Computed values

PbAu4Ca5 (P4/mmm) | SevenNet-0 (machine-learned potential) | elastic constant C44 14.87 GPa | Poisson's ratio (Hill average) 0.358 | longitudinal speed of sound in a polycrystal 2.755 km/s | transverse speed of sound in a polycrystal 1.296 km/s | elastic Debye temperature 147.3 K
Sn2S (P6_3/mmc) | r2SCAN | density 6.105 g/cm³ | mean distance to the nearest neighbour 2.829 Å | lattice constant a 3.549 Å | lattice constant c 13.44 Å | mean distance from the Sn site to its 3 nearest neighbours 2.829 Å
Pb2Se3 (R-3c), +1% biaxial (0001) strain at constant perpendicular cell length | r2SCAN+rVV10 | density of states within about 0.2 eV of the Fermi level 0.845 states/eV per atom | energy relative to the unstrained cell 1.755 meV/atom | mean in-plane stress, positive in tension 0.934 GPa
Cs2RhCl5 (P4/mmm) | AM05 (remark: doubtful: it includes the strain energy of another functional's geometry) | energy of formation -1.27 eV/atom
Ni2In-type NiMnSi, pressurized to 6 GPa | PBEsol | net moment 0.74 μB/atom; vs expt.: NiMnSi (phase not stated) at ambient pressure: saturation moment per atom 0.837 μB (4.2 K, at 21.6 kOe)
Al2CuNi (Cmme), in the IrCuAl2 lattice | N12 | density of states within about 0.2 eV of the Fermi level 0.350 states/eV per atom
Sn2InLu (P4/nmm) | PBEsol | lowest optical phonon at the zone centre (negative if imaginary) 36.67 cm⁻¹
CrMn2Pt (Fm-3m) | LDA (VWN) (remark: doubtful) | net moment 1.25 μB/atom
FrMnAs (P4/nmm) | SCAN0 | net moment 0.00 μB/atom
AlI2Br (C2/m) | HSE06+D3 | calculated band gap 4.35 eV
Y4SeO2 (R-3m), ε_biax = -0.5% in the (11-20) plane | PBEsol | density of states within about 0.2 eV of the Fermi level 0.548 states/eV per atom | energy relative to the unstrained cell 0.600 meV/atom | mean in-plane stress, positive in tension -1.003 GPa
Zn5STe4 (I-4) | WC | volume 26.7 Å³/atom
GaInB2Sb4 (P1) | r2SCAN (remark: doubtful: the result may have an error that comes from the set-up or the analysis) | mean distance from the Sb site to its first shell of neighbours 2.473 Å
Y3LaAs4 (Cmmm) | AM05 (remark: doubtful: it includes the strain energy of another functional's geometry) | energy of formation -1.57 eV/atom
BaHSeBr (P6_3mc) | r2SCAN | volume 30.8 Å³/atom
CdZnTe2 (P3m1) | HSE06 | energy of formation -0.58 eV/atom